DFT results

BaInTaO5 in C2/c, no. 15; DFT (r2SCAN); calculated widest gap near the Fermi level: 3.229 eV; calculated gap between filled and empty levels: 3.229 eV
NaLi4NBr2 in R-3m, (11-20) surface, 3.8 Å film; DFT (LDA); electron affinity: 2.4 eV